{"compound": "InP (space group F-43m) doped with 7.3×10²⁰ cm⁻³ Be occupying 3.7% of the In sublattice", "system": "neutral dopant repeated periodically, cell clamped at the dopant-free r2SCAN+rVV10 lattice, SO coupling ignored", "method": "LAK on r2SCAN geometries", "remark": "the same calculation in HSE06 missed its lab check", "Burstein–Moss shift of the undoped host at the same hole concentration in the rigid-band approximation [eV]": 0.347, "optical effective mass m*_opt (undoped host, rigid bands, same hole concentration) [m_0]": 0.555, "bare plasma frequency ω_p of the pristine host under rigid-band p-type doping to the same carrier density [eV]": 1.34}
{"compound": "Ru atom dissolved interstitially in amorphous Zr2Al2O7", "system": "total cell charge +1, mean over cells of the lowest-energy site", "method": "r2SCAN", "remark": "a learned potential made the glass", "Q_B(Ru) [e]": 0.67, "net magnetic moment (spin) [μ_B]": 1}
{"compound": "Nb2Se3", "space_group": "P2_1/m", "system": "r2SCAN cell and atomic positions, with c > a > b", "method": "LAK + Boltzmann transport with a constant mean free path", "remark": "the same calculation in r2SCAN missed its lab check; a component's sign depends on the scattering that is assumed; so anisotropic that a polycrystal's value can lie far from the mean", "direction-averaged initial slope dρ_H/dB of the ordinary Hall resistivity at 295 K (negative if electron-like) [×10⁻¹⁰ m³/C]": 0.916}
{"compound": "H2S on the clean (11-20) surface of 4H-polytype SiC", "system": "molecular adsorption, coverage 0.93 nm⁻²", "method": "r2SCAN+rVV10", "remark": "at best metastable, as a reacted form is lower in r2SCAN+rVV10", "surface deformation energy [eV]": 0.16, "E_def(adsorbate) [eV]": 0.01, "interaction energy of adsorbate and substrate frozen in their adsorbed geometries [eV]": -1.35, "nonlocal vdW term of the adsorption energy [eV]": -0.19, "adsorption ΔZPE [eV]": 0.10, "largest harmonic wavenumber of the adsorbed species [1/cm]": 2601}